Formula; Space group; System; Functional; Remark; Result
YAl4N5 (yttrium aluminum nitride); I4/m; -; PET-OMAD-S+D3(BJ) (machine-learned potential); -; "G_H 154.8 GPa; Young's modulus (Voigt–Reuss–Hill average) 379.3 GPa; elastic stiffness constant C11 483.7 GPa; elastic stiffness constant C12 139.9 GPa; elastic stiffness constant C13 121.6 GPa; elastic stiffness constant C33 357.4 GPa"
PbCaNb2O6 (lead calcium niobium oxide); P4/mmm; -; PBEsol; without LO-TO splitting; highest optical phonon frequency at Γ 686 cm-1
NaCaLaI6 (sodium calcium lanthanum iodide); P312; -; PBE; -; "elastic stiffness constant C13 12.77 GPa; elastic stiffness constant C33 23.49 GPa; elastic stiffness constant C44 9.40 GPa"
Bi2RuFeO6 (bismuth ruthenium iron oxide); P4/mmm; -; PBEsol; -; "density of states N(E) averaged over approximately E_F ± 0.2 eV 0.459 states/eV per atom; spin polarization near E_F -49.14 %; maximum site-projected spin moment 3.326 μ_B"
TaVC2; P-6; on the lattice of TaNbC2; r2SCAN; -; "mean nearest-neighbor separation 2.167 angstrom; V-site bond length averaged over the 6 nearest neighbours 2.182 angstrom"
MgZnO2; Pmn21; +3% uniaxial strain along [010], other dimensions held; PBE+D3(BJ); -; "strain energy 3.920 meV atom⁻¹; uniaxial stress σ (positive in tension) 3.966 GPa"
ZrSe; P63/mmc; on the lattice of ZrTe; MACE-MPA-0 (machine-learned potential); without LO-TO splitting; highest optical phonon frequency at Γ 127 cm-1
BaAlBO3F2; P-62c; -; SevenNet-0 (machine-learned potential); -; B_0 67 GPa